Calculated properties

compound & method & spin moment per Os atom [Bohr magnetons] \\
\hline
beta-pyrochlore Os$_2$KO$_6$ & revPBE & 0.00 \\